Calculated properties

PBEsol on r2SCAN geometries predicts that a recoiling Al atom in Al2O3 (corundum structure, bonded to 6 O, 190-atom cell at 0 K, kicked along [1 -0.12 -0.88 -0.05], 38° from pointing at a bonded neighbour, on a line that passes 0.8 Å from the Al atom 2.7 Å ahead, one trajectory after a recoil of 81 eV) (remark: not checked against measurements) has a stored defect energy after relaxation of 10.88 eV.